First-principles data

Compound	System	Method	Remark	Result
gaseous Rh(C5Me5)	name: (pentamethylcyclopentadienyl)rhodium	ωB97M-V without VV10//ωB97X-D3(BJ)	-	permanent electric dipole moment 0.90 D
gaseous Mn(CF3)(CO)5	-	PBE0-D3(BJ)	-	total dipole moment 3.13 D; E_HOMO -8.33 eV; calculated ΔE_HOMO-LUMO 6.67 eV; E_ZPVE 152.1 kJ/mol; standard entropy S° at 298 K 530 J/(mol K); harmonic frequency of the strongest IR band 2150 1/cm
gaseous MoOClBr	name: bromochlorooxomolybdenum	ωB97M-V without VV10//ωB97X-D3(BJ)	-	permanent electric dipole moment 0.18 D
gaseous Sc(C5Me5)(C4H14NSi2)2 (C4H14NSi2 has SMILES C[SiH](C)[N-][SiH](C)C)	from the crystal with space group P-1, 2 formula units per primitive cell, an ordered model of a disordered crystal	rev-vdW-DF2	-	dipole moment magnitude 0.08 D; ⟨Sc–N⟩ 2.090 Å; ⟨Sc–C⟩ 2.474 Å
pair of neutral Be and Hf atoms in vacuum	lowest-energy state found, μ > 0 for Hf(δ+) polarity	scalar-relativistic r²SCAN	-	dipole moment function μ(R) at R = 1.6 Å 2.56 D; dipole moment function μ(R) at R = 1.8 Å 2.01 D; dipole moment function μ(R) at R = 2 Å 1.30 D; dipole moment function μ(R) at R = 2.2 Å 1.33 D
gaseous OsO2	name: osmium dioxide	ωB97M-V without VV10//ωB97X-D3(BJ)	-	permanent electric dipole moment 1.99 D
gaseous BH(OMe)	name: hydrido(methoxo)boron	ωB97M-V without VV10//ωB97X-D3(BJ)	-	permanent electric dipole moment 1.78 D
gaseous Sr(triaz)2	triaz: 1,3-diisopropyltriazenido	PBE0-D3(BJ)	-	total dipole moment 0.00 D; E_HOMO -5.80 eV; calculated ΔE_HOMO-LUMO 5.07 eV; E_ZPVE 1064.9 kJ/mol; standard entropy S° at 298 K 730 J/(mol K); harmonic frequency of the strongest IR band 1419 1/cm
pair of neutral Ga and Ru atoms in vacuum	lowest-energy state found, μ > 0 for Ru(δ+) polarity	scalar-relativistic r²SCAN	-	dipole moment function μ(R) at R = 0.7 Å 0.89 D; dipole moment function μ(R) at R = 0.8 Å 0.94 D; dipole moment function μ(R) at R = 0.9 Å 0.70 D; dipole moment function μ(R) at R = 1 Å 0.39 D; dipole moment function μ(R) at R = 1.1 Å 0.35 D; dipole moment function μ(R) at R = 1.2 Å 1.26 D
gaseous InH2(NiPr2)	name: (diisopropylamido)dihydridoindium	ωB97M-V without VV10//ωB97X-D3(BJ)	-	permanent electric dipole moment 0.57 D
pair of neutral Nb and Sb atoms in vacuum	lowest-energy state found, μ > 0 for Sb(δ+) polarity	scalar-relativistic r²SCAN	-	dipole moment function μ(R) at R = 0.8 Å -4.53 D; dipole moment function μ(R) at R = 0.9 Å -4.87 D; dipole moment function μ(R) at R = 1 Å -4.91 D; dipole moment function μ(R) at R = 1.1 Å -4.42 D; dipole moment function μ(R) at R = 1.2 Å -3.64 D; dipole moment function μ(R) at R = 1.3 Å -0.90 D
pair of neutral Be and I atoms in vacuum	lowest-energy state found, μ > 0 for I(δ+) polarity	scalar-relativistic r²SCAN	-	dipole moment function μ(R) at R = 0.45 Å 3.75 D; dipole moment function μ(R) at R = 0.5 Å 3.74 D; dipole moment function μ(R) at R = 0.6 Å 3.23 D; dipole moment function μ(R) at R = 0.7 Å -0.56 D; dipole moment function μ(R) at R = 0.8 Å 0.49 D; dipole moment function μ(R) at R = 0.9 Å 1.68 D
pair of neutral As and Pb atoms in vacuum	lowest-energy state found, μ > 0 for Pb(δ+) polarity	scalar-relativistic r²SCAN	-	dipole moment function μ(R) at R = 1.4 Å 0.41 D; dipole moment function μ(R) at R = 1.5 Å 0.61 D; dipole moment function μ(R) at R = 1.6 Å 0.81 D; dipole moment function μ(R) at R = 1.8 Å 1.24 D; dipole moment function μ(R) at R = 2 Å 1.69 D; dipole moment function μ(R) at R = 2.2 Å 2.16 D
an isolated pair of neutral Li and Sb atoms	lowest electronic state found, positive if the Sb end is positive	scalar-relativistic r²SCAN	-	dipole moment function μ(R) at R = 0.1 Å -0.08 D; dipole moment function μ(R) at R = 0.125 Å -0.11 D; dipole moment function μ(R) at R = 0.15 Å -0.11 D; dipole moment function μ(R) at R = 0.2 Å -0.04 D; dipole moment function μ(R) at R = 0.25 Å -0.13 D; dipole moment function μ(R) at R = 0.3 Å -0.18 D
gaseous SnMe3(OPh)	name: trimethyl(phenoxo)tin	ωB97M-V without VV10//ωB97X-D3(BJ)	-	permanent electric dipole moment 2.97 D
gaseous Si(NH2)3(NHC6H5)	-	ωB97X-D3(BJ)	-	magnitude of the dipole moment 1.92 D
gaseous TiCl2Br2	name: dibromodichlorotitanium	ωB97M-V without VV10//ωB97X-D3(BJ)	-	permanent electric dipole moment 0.16 D
gaseous PtHCl2I(CO)	-	ωB97X-D3(BJ)	a species has a lower, rearranged form	magnitude of the dipole moment 2.98 D
gaseous Ir(SiH3)2(acac)(cod)	acac: acetylacetonate, cod: 1,5-cyclooctadiene	ωB97X-D3(BJ)	-	magnitude of the dipole moment 4.25 D
an isolated pair of neutral F and Ga atoms	lowest electronic state found, positive if the Ga end is positive	scalar-relativistic r²SCAN	-	dipole moment function μ(R) at R = 0.15 Å -4.58 D; dipole moment function μ(R) at R = 0.2 Å -4.04 D; dipole moment function μ(R) at R = 0.25 Å -3.33 D; dipole moment function μ(R) at R = 0.3 Å 0.50 D; dipole moment function μ(R) at R = 0.35 Å 1.74 D; dipole moment function μ(R) at R = 0.4 Å 2.41 D
pair of neutral Pd and Sn atoms in vacuum	lowest-energy state found, μ > 0 for Sn(δ+) polarity	scalar-relativistic r²SCAN	-	dipole moment function μ(R) at R = 0.8 Å 1.41 D; dipole moment function μ(R) at R = 0.9 Å 0.15 D; dipole moment function μ(R) at R = 1 Å 0.15 D; dipole moment function μ(R) at R = 1.1 Å 1.25 D; dipole moment function μ(R) at R = 1.2 Å 0.01 D; dipole moment function μ(R) at R = 1.3 Å -0.44 D
gaseous SbH2Ph	-	PBE0-D3(BJ)	-	total dipole moment 0.83 D; E_HOMO -7.16 eV; calculated ΔE_HOMO-LUMO 6.31 eV; E_ZPVE 273.0 kJ/mol; standard entropy S° at 298 K 372 J/(mol K); harmonic frequency of the strongest IR band 1951 1/cm
gaseous [Ga(NCO)3]2	-	PBE0-D3(BJ)	-	total dipole moment 0.84 D; E_HOMO -9.05 eV; calculated ΔE_HOMO-LUMO 6.76 eV; E_ZPVE 218.5 kJ/mol; standard entropy S° at 298 K 688 J/(mol K); harmonic frequency of the strongest IR band 2346 1/cm
pair of neutral K and Re atoms in vacuum	lowest-energy state found, μ > 0 for Re(δ+) polarity	scalar-relativistic r²SCAN	-	dipole moment function μ(R) at R = 1.3 Å 0.12 D; dipole moment function μ(R) at R = 1.4 Å -0.37 D; dipole moment function μ(R) at R = 1.5 Å -1.03 D; dipole moment function μ(R) at R = 1.6 Å -1.75 D; dipole moment function μ(R) at R = 1.8 Å -3.22 D; dipole moment function μ(R) at R = 2 Å -5.78 D